Calculated properties

Within r2SCAN molecular dynamics, one impact of a neutral 50 eV Ar atom on clean Cu(111) (angle to normal: 55°, impact parameters: 1.26 Å and 0.38 Å (two top-layer Cu atoms), slab temperature: 0 K, time: at max. force on projectile) (remark: one trajectory, not a mean) is found to have a net force on the projectile of 49.4 eV/Å, a projectile–Cu nearest-neighbor distance of 1.46 Å, a projectile depth d below the host's uppermost atom (d < 0 above it) of -1.23 Å and a kinetic energy carried by the projectile of 29.51 eV.
Within r2SCAN molecular dynamics, one impact of a neutral 75 eV Ar atom on bare Si(100)-p(2×2) surface with asymmetric dimers (impacting along the normal, in-plane distances 1.79 Å from the uppermost Si and 0.84 Å from an Si 1.4 Å below the top, at 0 K, when the force on the projectile peaks) (remark: one trajectory, not a mean) is found to have a net force on the projectile of 63.5 eV/Å, a projectile–Si nearest-neighbor distance of 1.40 Å and a kinetic energy carried by the projectile of 44.15 eV.
Within r2SCAN molecular dynamics, one impact of a neutral 50 eV Ar atom on clean Mo(110) (angle to normal: 55°, impact parameters: 1.28 Å and 1.59 Å (two top-layer Mo atoms), slab temperature: 0 K, time: at max. force on projectile) (remark: one trajectory, not a mean) is found to have a net force on the projectile of 44.7 eV/Å, a projectile–Mo nearest-neighbor distance of 1.63 Å, a projectile depth d below the host's uppermost atom (d < 0 above it) of -1.48 Å and a kinetic energy carried by the projectile of 35.51 eV.
One impact of a neutral 25 eV Ar atom on bare TiN(100) slab (0 K slab, normal-incidence trajectory whose line lies 1.08 Å from N at the top and 1.12 Å from Ti 0.2 Å under the top, taken at the projectile's force maximum) was studied in r2SCAN molecular dynamics (remark: one trajectory, not a mean), where its net force on the projectile equals 31.5 eV/Å, its projectile–Ti nearest-neighbor distance equals 1.68 Å, its projectile depth d below the host's uppermost atom (d < 0 above it) equals -0.97 Å and its kinetic energy carried by the projectile equals 6.91 eV.